With rev-vdW-DF2//r²SCAN+rVV10, we obtain for the reaction N(g) → N(surface) on bare Ni(100) following nitrogen adsorption, 1.0 × 10¹⁴ cm⁻² N added (0.96 nm² surface cell) (remark: r2SCAN+rVV10 missed its lab check; its electronic state is in doubt) a mean reaction energy (from zero up to this coverage) of -6.25 eV.
With rev-vdW-DF2//r²SCAN+rVV10, we obtain for the reaction HCl(g) → Cl(surface) + 1/2 H2(g) on bare Cu(111) following chlorine adsorption, 9.1 × 10¹⁴ cm⁻² Cl added (0.66 nm² surface cell) (remark: r2SCAN+rVV10 missed its lab check) a mean reaction energy (from zero up to this coverage) of -0.73 eV.